Calculated properties

Cr₄Te₅Se₃ in R3, rhombohedral was studied in DFT-LDA, where its computed energy band gap equals 0.00 eV.
Within PET-OMat-S (machine-learned potential), CsKNa₂Te₂ in P4mm, tetragonal (remark: without LO-TO splitting) is found to have a maximum zone-center phonon frequency (no LO-TO splitting) of 171 1/cm.
ZnSiO₃ in Ibam, orthorhombic was studied in GGA-PBEsol, where its static dielectric constant κ equals 5.7.
Within r2SCAN meta-GGA, PdAu₄Sn in C2/m, monoclinic (+0.75% (010) biaxial strain) is found to have a maximum distance from Pd to its first-shell neighbors of 3.048 angstrom and a strain perpendicular to the (010) plane of -1.141 %.